Computed values

Calculations on the reaction of WOF3I with HI to form WOF2I2 and HF in the gas phase with r²SCAN-D4//ωB97X-D3(BJ) (remark: the same calculation in ωB97M-V missed its lab check on activation energies) yield a H(TS) − H(separated reactants) at 298 K on the singlet (S = 0) surface of 40.5 kJ mol⁻¹.
With HSE06, we obtain for the (Al_Si + Al_Si) complex in 4H-silicon carbide (kk configuration on Si sites, total magnetic moment 2 μ_B for q = 0 and 1 μ_B for q = -1, metastable configuration for q = -1) (remark: the spin is unsure; such energies were too low in their lab check) a vertical emission energy for radiative capture of an electron by the defect in charge state 0 of 2.88 eV and a vertical optical transition energy for hole ionization at q = 0 of 0.26 eV.
With HSE06, we obtain for a vacant O site near the interface of the Hf0.5Zr0.5O2/SiO2 stack on the (001) face of Si (d = 0.9 Å into a-SiO2 from the first SiO2/Hf0.5Zr0.5O2 interface (interface 2), site bonded to 1×Si + 1×Zr) (remark: one site in one model) a net spin moment of the cell at charge +2 of 0.00 Bohr magnetons and a closest Si···Zr approach across the vacancy at charge state +2 of 5.33 Å.
Calculations on breakdown of CHCHCCHCCH already adsorbed on iridium (100) into CHCCHCCH* and CH* with harmonic transition-state theory on r²SCAN+rVV10//rev-vdW-DF2 (remark: the same calculation in rev-vdW-DF2 missed its lab check on barriers) yield a decadic logarithm of the forward rate coefficient in s⁻¹ at 200 °C of 2.3, a decadic logarithm of the forward rate coefficient in s⁻¹ at 300 °C of 4.2, a decadic logarithm of the forward rate coefficient in s⁻¹ at 400 °C of 5.5 and a base-10 logarithm of the per-site reverse rate constant in s⁻¹ at 300 °C and unit coverages of 1.3.
With harmonic transition-state theory on r²SCAN+rVV10//rev-vdW-DF2, we obtain for the reaction TaH(NH3)Cp2* → Ta(NH3)Cp2* + H* on N-terminated ε-TaN(10-11) (remark: the same calculation in rev-vdW-DF2 missed its lab check on barriers; an adsorbate's ring lies on the surface, and has nearly left its metal; the barrier may be far too high, as the path may not begin at the reactant's lowest pose) a decadic logarithm of the forward rate coefficient in s⁻¹ at 200 °C of 7.4, a decadic logarithm of the forward rate coefficient in s⁻¹ at 300 °C of 8.2 and a decadic logarithm of the forward rate coefficient in s⁻¹ at 400 °C of 8.8.
Calculations on the reaction N(surface) + 3/2 Br2(g) → 3 Br(surface) + 1/2 N2(g) on initially bare β-Si3N4(10-10), after replacing 1.5 N per nm² by 3 Br each (1.32 nm² cell) with RPBE//r²SCAN+rVV10 (remark: not checked against measurements; a rebuilt layer, which a real surface needn't reach) yield a mean differential reaction energy over the range from zero to this coverage of -5.35 eV.
With r²SCAN-D4//ωB97X-D3(BJ), we obtain for the product complex of the gas-phase abstraction SiH(N(CH3)2)3 + O → SiH(N(CH2)(CH3))(N(CH3)2)2 + OH (triplet) (remark: not checked against measurements) a ΔH_298 with respect to the isolated reactants of -101.5 kJ mol⁻¹.
With r2SCAN, we obtain for Br trapped at a vacancy of Al in Al3Sc in Pm-3m (remark: not checked against measurements) a log₁₀(N_vac/N_host) for a trapped Br fraction of 0.5 at T = 100 °C of -49.9, a log₁₀(N_vac/N_host) for a trapped Br fraction of 0.5 at T = 400 °C of -27.7 and a log₁₀(N_vac/N_host) for a trapped Br fraction of 0.5 at T = 800 °C of -17.4.
With HSE06 ΔSCF on r²SCAN+rVV10 geometries, we obtain for an O atom (in C9H21O3Ti; bonded to C and Ti, and to Ti of the surface; one of 2 alike) of the adsorbed product of the step Ti(OiPr)4 → Ti(OiPr)3* + OiPr* on pristine anatase TiO2(101) (adsorption density 0.86 nm⁻²) (remark: its lab check passed, but had no case like this; the product may have lower forms) a BE(O 1s) relative to E_vac of the surface prior to adsorption (single-line experimental calibration) of 537.08 eV and an O 1s BE shift from the substrate signal of 1.44 eV.
Calculations on the reaction PO* → O* + P* on Pt(111) with optB88-vdW//rev-vdW-DF2 (remark: not checked against measurements) yield a reaction energy with each species adsorbed separately of 1.06 eV.
Calculations on the band of the torsion of BH2 bonded to Si (one mode per cell) at the reacting site after the step BH3(g) → BH2* + H* (at the two atoms of one dimer (bare Si and bare Si)) on clean Si0.25Ge0.75(001)-2×1 (2.5 nm² cell) with rev-vdW-DF2 (remark: not checked against measurements; the product may have lower forms) yield an infrared intensity per cell for polarization perpendicular to the surface of 0.0 km/mol.
With r²SCAN+rVV10, we obtain for a missing sulfur atom with 2 added hydrogen atoms near the monolayer-MoS2/amorphous-HfO2 interface (1.5 Å from interface 1 in monolayer MoS2) (remark: one site in one model; a nearby site is lower; a lower state of another sort isn't counted; a broken-symmetry spin state; its depth differs with its charge; not checked against measurements) an energy released on binding 2 free H atoms at constant charge -1 of 5.20 eV and a binding energy (positive if bound) relative to 2 free H atoms (Fermi level at the CBM of monolayer MoS2) of 5.55 eV.
Calculations on wurtzite Al0.75Sc0.25N co-doped with Mg (8.33% of cation sites) and Ti (8.33% of cation sites) (zero external stress, single Al28Sc12Ti4Mg4N48 SQS cell, concerted ferroelectric switching via layered hexagonal geometry) with LDA (remark: not checked against measurements) yield a switching barrier E_b of 25.7 meV per formula unit, an energy difference between the reversed and initial states at fixed dopant positions of 10.1 meV per formula unit and a switched charge density along c divided by two (P_s) of 104.7 μC/cm².
Calculations on the oxidative addition RhCl(PF3)(g) + CH3OH(g) → RhH(CH3O)Cl(PF3)(g) with PW6B95-D3(BJ)//ωB97X-D3(BJ) (remark: the same calculation in ωB97M-V missed its lab check on activation energies) yield a H(TS) − H(separated reactants) at 298 K on the singlet (S = 0) surface of 18.8 kJ mol⁻¹.
With r2SCAN, we obtain for an O atom (bonded to 2 In and 2 Ga; 2.54 Å from the defect) at interstitial H (charge +1; as a hydroxyl; nearest metals Ga at 2.3 Å, Ga at 2.5 Å, In at 2.8 Å, Ga at 2.8 Å and In at 3.3 Å) in a-In-Ga-O (cation ratio In:Ga = 1:5) (remark: not checked against measurements; a learned potential made the glass; includes a lasting rearrangement of the glass; without the cell's charged background, about 0.2 eV higher per unit of positive charge; with the core hole its sign may differ) an initial-state contribution to the O 1s binding energy shift from the average over O atoms in the defect-free film of -0.22 eV and an initial-state O 1s core-level binding energy shift relative to the same atom in the defect-free structure of -0.16 eV.
With r2SCAN, we obtain for the (V_Si + H_i) complex in quartz (silicon dioxide) in P3221 (M_tot = 1 μ_B at q = -2, M_tot = 0 μ_B at q = -3, metastable state at q = -3) (remark: one charge is never the lowest (negative U); an unsure charge correction; such energies were too low in their lab check) a vertical absorption energy for exciting an electron from the defect at charge -3 to the conduction band of 3.05 eV and a classical (Franck-Condon) emission energy for radiative hole capture at charge -3 of 3.55 eV.
Calculations on AlH(CH3)2 adsorbed on Al-terminated RuAl(100) precovered with 2.5 acac per nm² (1.61 nm² cell, acac: acetylacetonate) with optB88-vdW//rev-vdW-DF2 (remark: the same calculation in rev-vdW-DF2 missed its lab check on clean surfaces) yield an E_ads (negative if bound) of -1.61 eV.
With r²SCAN+rVV10, we obtain for the tetragonal (P42/nmc) phase of Hf0.5Zr0.5O2 doped with Al on 12.5% of cation sites, with 3.12% of the O sites vacant for charge compensation (on a (001) polar-phase template at 0% epitaxial strain, in its own energetically favored orientation, one Hf14Zr14Al4O62 quasirandom configuration) (remark: this method missed its lab check; a more distorted form of the stress-free polar phase is lower; the tetragonal cell is distorted, and is tetragonal only on average) a relative energy (polar Pca2_1 film = 0) of -50.7 meV per formula unit.
Calculations on Al on B's site next to Al on B's site in h-BN in P63/mmc (at the measured lattice, charge +1, spin 1/2, about C2 symmetry, nucleus: B with 3 N at 1.42 to 1.47 Å, 2.88 Å from the atom with the most spin, mean of 2 alike) with PBEsol on HSE06 geometries yield an isotropic ¹¹B hyperfine coupling constant of -4.37 MHz, a dipolar hyperfine coupling T of ¹¹B (A∥ = a_iso + 2T) of 0.53 MHz, an e²qQ/h for ¹¹B of 3.51 MHz and a Voronoi spin population of the atom of 0.004 electrons.
With HISS, we obtain for O_i defect in amorphous Ga-Zn oxide, cation ratio Ga:Zn = 5:1 (E_F at the CBM, referenced to ½O2) (remark: a learned potential made the glass; not checked against measurements, and a related check on crystals missed) a site-to-site variation (standard deviation) of ΔH_f for the defect with charge 0 of 0.29 eV and a site-to-site variation (standard deviation) of ΔH_f for the defect with charge -2 of 0.41 eV.
With transition-state theory on r²SCAN+rVV10, we obtain for the etch step (*Ge)(*GeF)2GeF + H2O(g) → (*Ge)(*GeF)GeF(OH) + *GeHF (H2O breaking the Ge-Ge chain bond) on F-terminated Ge(110) (one F per surface Ge atom) (1.36 nm² surface cell) (remark: this method missed its lab check on barriers) a log10 reaction rate (s⁻¹ per free site, from gas, 1 Torr, 25 °C) of -14.4, a log10 reaction rate (s⁻¹ per free site, from gas, 1 Torr, 250 °C) of -7.6, a log10 reaction rate (s⁻¹ per free site, from gas, 1 Torr, 600 °C) of -3.8, a common logarithm of the rate coefficient in s⁻¹ for crossing the barrier from the adsorbed state at 25 °C of -13.1, a common logarithm of the rate coefficient in s⁻¹ for crossing the barrier from the adsorbed state at 250 °C of -2.3 and a common logarithm of the rate coefficient in s⁻¹ for crossing the barrier from the adsorbed state at 600 °C of 3.5.
Calculations on the (W_Hf + V_O) complex in baddeleyite-type hafnium dioxide (O site type: 4 × Hf at mean 2.20 Å, spin polarization 1 μB at q = +1 and 2 μB at q = 0) with DD-r²SCAN yield a total mass-weighted distortion ΔQ (+1/0) of 2.01 amu^½ Å and a largest shift in atomic position between the relaxed +1 and 0 charge states of 0.09 Å.
With PBEsol, we obtain for the band of the bend of OH bonded to two Zn (the lower in wavenumber of 2 such; one mode per cell) at the reacting site before the step O-H* + O-AlCl2* → (O)2AlCl* + HCl (earlier: AlCl3 monomer binds at O-H and loses Cl as HCl) on amorphous InGaZnO4 with 6.9 OH/nm² (cell area 1.2 nm²) (remark: not checked against measurements; one small patch, and a learned potential made the glass; other bonds also changed, which the equation doesn't show; rough, from few k-points) an absolute IR intensity A per cell (E ∥ surface, both directions summed) of 95 km/mol.
With RPBE//rev-vdW-DF2, we obtain for the reaction Ru(CH2CHCH2)2(cod)* → Ru(CH2CHCH2)(CH2CHCH)(cod)* + H* on Ru(0001) precovered with 7.5 NH per nm² (1.59 nm² cell, cod: 1,5-cyclooctadiene) (remark: the layer has a lower arrangement that the search missed; the reactant is unbound in this method, so this means little) an activation energy from the adsorbed reactant of 1.17 eV.
With LAK on r²SCAN geometries, we obtain for an O atom (bonded to 4 In; 3.68 Å from the defect) at interstitial H (charge -1; as a hydroxyl; nearest metals In at 2.3 Å, Ga at 2.5 Å, Ga at 2.6 Å, Ga at 2.7 Å and Zn at 3.0 Å) in amorphous In-Ga-Zn oxide (In:Ga:Zn = 2:3:1) (remark: such values missed their lab check; a learned potential made the glass; metals trap two of the electrons, and in HSE06 such forms are almost never as stable as charge +1; includes a lasting rearrangement of the glass) a ¹⁷O QCC (C_Q) of -1.79 MHz.
With r²SCAN+rVV10 on rescaled r²SCAN geometries, we obtain for Cl trapped at a vacancy of C in Ti2AlC in P63/mmc (remark: not checked against measurements) a log₁₀(N_vac/N_host) for a trapped Cl fraction of 0.5 at T = 100 °C of -33.6, a log₁₀(N_vac/N_host) for a trapped Cl fraction of 0.5 at T = 400 °C of -18.7 and a log₁₀(N_vac/N_host) for a trapped Cl fraction of 0.5 at T = 800 °C of -11.8.
Calculations on Ag at the coincidence interface of Mo(110) with N-terminated WC-type TaN(0001) (one solute atom per 1.05 nm², matched at 15:14 surface cells, rotated by 0.4°, TaN strained by 1.4% and -0.7%) with r2SCAN (remark: not checked against measurements; an idealized interface, with no sites tried inside the TaN; the fracture surfaces are metastable) yield a solute free-surface segregation energy, TaN fracture surface vs bulk Mo substitutional site (negative if favourable) of -1.19 eV.
With r2SCAN, we obtain for an O atom (bonded to 1 In, 1 Ga and 1 Zn; 3.03 Å from the defect) at an O vacancy holding two H (charge +2; as one H on metal and a hydroxyl; the missing O was bonded to 1 In, 1 Ga and 2 Zn; nearest metals Ga at 1.9 Å, Zn at 2.0 Å, In at 2.6 Å, Ga at 3.3 Å and Zn at 3.5 Å) in amorphous In-Ga-Zn oxide (In:Ga:Zn = 1:1:4) (remark: not checked against measurements; a learned potential made the glass; the structure isn't a minimum in HSE06; without the cell's charged background, about 0.2 eV higher per unit of positive charge; with the core hole its sign may differ) an initial-state contribution to the O 1s binding energy shift from the average over O atoms in the defect-free film of 0.07 eV and an initial-state O 1s core-level binding energy shift relative to the same atom in the defect-free structure of 0.20 eV.
Calculations on a near-interface N dangling bond back-bonded to two Si for Si3N4 on Si(001) (3.0 Å into the amorphous Si3N4 from interface 1, total charge 0, reaction: N-H + H′2 → N-H′ + HH′) with r2SCAN (remark: one path at one site in one model; the products have a lower arrangement; only H's modes are counted; not checked against measurements) yield a forward-barrier shift from zero-point motion with hydrogen of -0.016 eV, a ΔE_ZPE‡ (forward, D) of -0.011 eV, a zero-point contribution to the barrier of the back reaction with hydrogen of -0.056 eV, a ΔZPE‡_rev (D) of -0.040 eV, a zero-point energy contribution to ΔE of reaction, with hydrogen of 0.040 eV and a ZPE correction to the reaction energy (D) of 0.029 eV.
With HSE06, we obtain for a V_O–N pair near the orthorhombic HfO2(100)/amorphous SiO2 heterointerface (0.7 Å deep in the o-phase HfO2, relative to interface 1) (remark: one site in one model; the defect moves or rebonds away from this site; its depth differs with its charge) a net spin moment of the cell at charge +5 of 0.00 Bohr magnetons, a closest-neighbor bond length of the N atom, to O, charge state +5 of 1.229 Å and a q_IAO(N), charge state +5 of 0.36 e.
With PBEsol, we obtain for a single Au adatom on Ag(111) under 3% of biaxial tension (remark: not checked against measurements) a ΔE_hop, easy direction of 0.097 eV.
With binary-encounter-Bethe (BEB) theory on G0W0 levels//ωB97X-D3(BJ), we obtain for gaseous Ti(NMe2)3(O2CH) (name: tris(dimethylamido)(formato)titanium) (remark: not checked against measurements) a total electron-impact ionization cross section at 70 eV of 35.6 Å², a total electron-impact ionization cross section at 100 eV of 35.0 Å², a total electron-impact ionization cross section at 200 eV of 28.2 Å², a total electron-impact ionization cross section at 500 eV of 16.8 Å² and a total electron-impact ionization cross section at 1000 eV of 10.2 Å².